Calculated properties

Formula  Case  Functional  Remark  Result
bare diamond(100), with symmetric dimers (2×1)  surface C atom (bonded to 3 C, and to C of the adsorbate; 0.1 Å above the adsorbate-free surface's top heavy atom; one of 2 alike) beside reacted acetylacetone (enol) (split into C5H7O2 (on C) and H (on C)), coverage 0.99 per nm²  r2SCAN+rVV10  other products may be lower  min. C-C bond distance 1.52 Å; longest C–C bond 1.62 Å; C–C bond distance to the adsorbed species 1.51 Å
hydroxylated monoclinic ZrO2(-111), with 4.5 bridging OH per nm²  C atom (bonded to 2 C and 2 Co) of intact adsorbed dicobalt hexacarbonyl tert-butylacetylene, coverage 0.75 per nm²  r2SCAN+rVV10  at best metastable, as a reacted form is lower  min. C-C bond distance 1.34 Å; longest C–C bond 1.50 Å; r(C-Co) 1.97 Å; vertical distance above the highest heavy atom of the adsorbate-free surface 3.1 Å